Simulation summary

- Hf2Pd9Sb [No. 123]: DFT (r2SCAN) N(E_F) 0.28 per eV per atom
- Ba3InTc2O9 [No. 194]: DFT (r2SCAN) N(E_F) 0.41 per eV per atom
- ScHf5Fe4 [No. 123]: DFT (r2SCAN) N(E_F) 0.36 per eV per atom
- BaAg2BiAs [No. 129]: r2SCAN+rVV10 N(E_F) 0.25 per eV per atom
- AgZn5 [No. 38]: DFT (r2SCAN) N(E_F) 0.20 per eV per atom
- LaScCu2Ga2 [No. 164]: DFT (r2SCAN) N(E_F) 0.45 per eV per atom
- HoPdGa [No. 62]: DFT (r2SCAN) N(E_F) 0.53 per eV per atom
- TbTl3 [No. 221]: DFT (r2SCAN) N(E_F) 0.47 per eV per atom
- CaMg2Pt [No. 63]: DFT (r2SCAN) N(E_F) 0.55 per eV per atom
- MgPd5Ag4 [No. 123]: DFT (r2SCAN) N(E_F) 0.21 per eV per atom
- TiRuB [No. 55]: DFT (r2SCAN) N(E_F) 0.28 per eV per atom
- Cu2Ag4Au5 [No. 55]: DFT (r2SCAN) N(E_F) 0.25 per eV per atom
- Mn3IBr7 [Cm]: r2SCAN+U+rVV10 N(E_F) 0.53 per eV per atom
- La2CdIn5 [I4/mmm]: DFT (r2SCAN) N(E_F) 0.50 per eV per atom
- Y3Sc3IrGe2 [No. 38]: DFT (r2SCAN) N(E_F) 0.48 per eV per atom
- GdCo5P3 [No. 62]: DFT (r2SCAN) N(E_F) 0.38 per eV per atom
- ScZr4Pt5Sn5 [R3m]: DFT (r2SCAN) N(E_F) 0.29 per eV per atom
- ordered In0.2Ga0.4Al0.4 [No. 12]: DFT (r2SCAN) N(E_F) 0.32 per eV per atom
- RhPdAl2 [No. 123]: DFT (r2SCAN) N(E_F) 0.27 per eV per atom
- Zr4InC2As [No. 187]: DFT (r2SCAN) N(E_F) 0.41 per eV per atom
- LaIr4Ga6 [P-6m2]: DFT (r2SCAN) N(E_F) 0.39 per eV per atom
- LiBaRh2As2 [P-3m1]: DFT (r2SCAN) N(E_F) 0.44 per eV per atom
- ScMgZr [No. 129]: DFT (r2SCAN) N(E_F) 0.94 per eV per atom
- Fe4GaGe3 [No. 146]: DFT (r2SCAN) N(E_F) 0.45 per eV per atom